Task: estimate the LAK on r2SCAN geometries result for an O atom (bonded to 2 Ga and 2 Zn; 3.18 Å from the defect) at an O vacancy holding one H (charge -1; as H on metal; the missing O was bonded to 2 Ga and 2 Zn; nearest metals Ga at 1.8 Å, Zn at 2.1 Å, Zn at 2.1 Å, Ga at 2.4 Å and Ga at 3.3 Å) in amorphous Ga-Zn-O with Ga:Zn = 2:1 (remark: such values missed their lab check; a learned potential made the glass; metals trap two of the electrons; includes a lasting rearrangement of the glass).
Answer: C_Q (e²qQ/h) of ¹⁷O 2.15 MHz

Task: estimate the LAK on r2SCAN geometries result for an O atom (bonded to 1 In and 3 Zn; 3.57 Å from the defect) at interstitial H (charge -1; as H on metal; nearest metals Zn at 1.6 Å, Ga at 2.9 Å, In at 3.0 Å, Zn at 3.0 Å and In at 3.5 Å) in non-crystalline In–Ga–Zn oxide with [In]:[Ga]:[Zn] = 2:1:2 (remark: such values missed their lab check; a learned potential made the glass; usually not the lowest form at this charge).
Answer: C_Q (e²qQ/h) of ¹⁷O 3.05 MHz

Task: estimate the HSE06 on r2SCAN geometries result for an O atom (bonded to 2 In and 2 Zn; 3.50 Å from the defect) at an O vacancy (charge +2; the missing O was bonded to 1 In, 1 Ga and 1 Zn; nearest metals Ga at 2.2 Å, In at 2.5 Å, Zn at 2.6 Å, In at 3.1 Å and Ga at 3.5 Å) in non-crystalline In–Ga–Zn oxide with [In]:[Ga]:[Zn] = 3:2:1 (remark: such values missed their lab check; a learned potential made the glass).
Answer: C_Q (e²qQ/h) of ¹⁷O 2.52 MHz

Q: What does LAK on r2SCAN geometries give for an O atom (bonded to 3 Ga; 3.54 Å from the defect) at an O vacancy (charge +2; the missing O was bonded to 2 Ga and 1 Zn; nearest metals Zn at 2.1 Å, Ga at 2.1 Å, Ga at 2.5 Å, Ga at 3.1 Å and Ga at 3.7 Å) in amorphous Ga-Zn-O with Ga:Zn = 1:1 (remark: such values missed their lab check; a learned potential made the glass; includes a lasting rearrangement of the glass)?
A: The C_Q (e²qQ/h) of ¹⁷O is 3.91 MHz.

Task: estimate the LAK on r2SCAN geometries result for an O atom (bonded to 4 In; to 3 In without the defect; 3.18 Å from the defect) at an O vacancy (charge 0; the missing O was bonded to 1 In and 2 Ga; nearest metals Ga at 1.5 Å, Ga at 1.7 Å, In at 2.3 Å, In at 3.5 Å and In at 3.6 Å) in amorphous In-Ga oxide (In:Ga = 1:1) (remark: such values missed their lab check; a learned potential made the glass).
Answer: C_Q (e²qQ/h) of ¹⁷O 3.75 MHz

Task: estimate the LAK on r2SCAN geometries result for an O atom (bonded to 4 In; 2.70 Å from the defect) at interstitial H (charge -1; as H on metal; nearest metals In at 1.8 Å, In at 2.2 Å, In at 2.8 Å, In at 3.0 Å and In at 3.3 Å) in amorphous In-Zn-O with In:Zn = 5:1 (remark: such values missed their lab check; a learned potential made the glass; the structure isn't a minimum in HSE06; usually not the lowest form at this charge).
Answer: C_Q (e²qQ/h) of ¹⁷O 1.73 MHz

Task: estimate the r2SCAN with semicore states result for an O atom (bonded to 1 Ga and 3 Zn at 1.92 to 2.08 Å) in amorphous In-Ga-Zn oxide (In:Ga:Zn = 1:3:6) (defect-free, quenched sample 5) (remark: such values missed their lab check; a learned potential made the glass).
Answer: C_Q (e²qQ/h) of ¹⁷O 2.50 MHz

Task: estimate the LAK on r2SCAN geometries result for an O atom (bonded to 1 In, 1 Ga and 1 Zn; 3.75 Å from the defect) at an O vacancy holding two H (charge +2; as one H on metal and a hydroxyl; the missing O was bonded to 1 In and 2 Ga; nearest metals Ga at 1.9 Å, In at 2.1 Å, Ga at 2.5 Å, In at 3.1 Å and Ga at 3.5 Å) in non-crystalline In–Ga–Zn oxide with [In]:[Ga]:[Zn] = 2:3:1 (remark: such values missed their lab check; a learned potential made the glass; the sign means little, as η is near 1).
Answer: C_Q (e²qQ/h) of ¹⁷O 3.69 MHz

Task: estimate the r2SCAN with semicore states result for an O atom (bonded to 2 In and 2 Ga at 1.84 to 2.36 Å) in amorphous In-Ga oxide (In:Ga = 3:1) (defect-free, quenched sample 6) (remark: such values missed their lab check; a learned potential made the glass).
Answer: C_Q (e²qQ/h) of ¹⁷O -2.63 MHz

Q: What does LAK on r2SCAN geometries give for an O atom (bonded to 2 Ga and 1 Zn; 3.15 Å from the defect) at an O vacancy holding one H (charge +1; as H on metal; the missing O was bonded to 3 Ga; nearest metals Ga at 1.8 Å, Ga at 2.0 Å, Ga at 2.5 Å, Ga at 3.4 Å and In at 3.6 Å) in non-crystalline In–Ga–Zn oxide with [In]:[Ga]:[Zn] = 1:4:1 (remark: such values missed their lab check; a learned potential made the glass)?
A: The C_Q (e²qQ/h) of ¹⁷O is -4.83 MHz.

Task: estimate the HSE06 on r2SCAN geometries result for an O atom (bonded to 3 In; 3.97 Å from the defect) at an O vacancy with one H 2.5 Å away (charge -1; as H on metal; the missing O was bonded to 1 In and 2 Zn; the metals nearest to the vacant site are Zn at 1.2 Å, In at 1.9 Å, Zn at 2.8 Å, Ga at 3.1 Å and Ga at 3.4 Å) in low-density amorphous structure of InGaZnO$_4$ at 5.24 grams per cubic centimetre (remark: such values missed their lab check; a learned potential made the glass; metals trap two of the electrons, and in HSE06 such forms are almost never as stable as charge +1).
Answer: C_Q (e²qQ/h) of ¹⁷O 4.56 MHz

Q: What does LAK on r2SCAN geometries give for an O atom (bonded to 4 Zn; 2.85 Å from the defect) at an O vacancy holding one H (charge -1; as H on metal; the missing O was bonded to 1 Ga and 3 Zn; nearest metals Zn at 1.3 Å, Ga at 1.7 Å, Zn at 2.0 Å, Zn at 2.1 Å and Zn at 3.2 Å) in amorphous Ga-Zn oxide (Ga:Zn = 1:2) (remark: such values missed their lab check; a learned potential made the glass; it may ionize in a larger cell; metals trap two of the electrons, and in HSE06 such forms are almost never as stable as charge +1)?
A: The C_Q (e²qQ/h) of ¹⁷O is 5.36 MHz.

Task: estimate the LAK on r2SCAN geometries result for an O atom (bonded to 2 In and 1 Ga at 1.89 to 2.10 Å) in non-crystalline In–Ga–Zn oxide with [In]:[Ga]:[Zn] = 4:1:1 (non-defective cell, melt-quench realization 6) (remark: such values missed their lab check; a learned potential made the glass).
Answer: C_Q (e²qQ/h) of ¹⁷O 2.21 MHz

Q: What does LAK on r2SCAN geometries give for an O atom (bonded to 1 In and 3 Zn; 3.32 Å from the defect) at interstitial H (charge +1; as a hydroxyl; nearest metals Ga at 2.5 Å, In at 2.5 Å, Ga at 2.8 Å, Zn at 2.9 Å and In at 2.9 Å) in non-crystalline In–Ga–Zn oxide with [In]:[Ga]:[Zn] = 2:1:3 (remark: such values missed their lab check; a learned potential made the glass)?
A: The C_Q (e²qQ/h) of ¹⁷O is 1.30 MHz.

Q: What does LAK on r2SCAN geometries give for an O atom (bonded to 2 In and 1 Ga at 1.91 to 2.05 Å) in amorphous In-Ga-O with In:Ga = 1:2 (non-defective cell, melt-quench realization 3) (remark: such values missed their lab check; a learned potential made the glass)?
A: The C_Q (e²qQ/h) of ¹⁷O is 4.79 MHz.

Q: What does HSE06 on r2SCAN geometries give for an O atom (bonded to 2 In and 1 Zn; to 2 In and 2 Zn without the defect; 2.67 Å from the defect) at an O vacancy holding two H (charge +2; as one H on metal and a hydroxyl; the missing O was bonded to 1 In, 1 Ga and 2 Zn; nearest metals Ga at 1.9 Å, Zn at 2.0 Å, In at 2.6 Å, Ga at 3.3 Å and Zn at 3.5 Å) in amorphous In-Ga-Zn oxide (In:Ga:Zn = 1:1:4) (remark: such values missed their lab check; a learned potential made the glass; the structure isn't a minimum in HSE06)?
A: The C_Q (e²qQ/h) of ¹⁷O is 5.55 MHz.